{"compound": "Fr2PdH6(110) surface", "space_group": "Fm-3m, No. 225", "system": "12.8 Å thick film", "method": "DFT (r2SCAN)", "surface formation energy [J/m²]": 0.17}
{"compound": "TaNb2Mo9", "space_group": "Immm, No. 71", "method": "hybrid DFT (HSE06)", "enthalpy of formation [eV atom⁻¹]": -0.10}
{"compound": "Ta2Co", "space_group": "I4/mcm, No. 140", "system": "sodium-for-tantalum substitution (Na(Ta)), substituted fraction x = 1/16", "method": "DFT (r2SCAN)", "substitution energy E_sub [eV]": 3.87}
{"compound": "NbWMoCu", "space_group": "F-43m, No. 216", "system": "cobalt-for-copper substitution (Co(Cu)), substituted fraction x = 1/8", "method": "PBE0", "remark": "doubtful", "theoretical largest spacing between adjacent energy levels near the Fermi level [eV]": 0.615, "theoretical energy separation between the highest filled and lowest empty states [eV]": 0.615}